compound & space group & method & remark & result \\
\hline
orthorhombic sodium lanthanum titanate (NaLaTi$_{2}$O$_{6}$) & Cmcm & DFT-r2SCAN & - & computed E$_{gap}$ 2.21 eV \\
Rh3PrGe7 & R-3c & DFT-r2SCAN & 4f moments left out & magnetic moment 0.00 Bohr magnetons per atom \\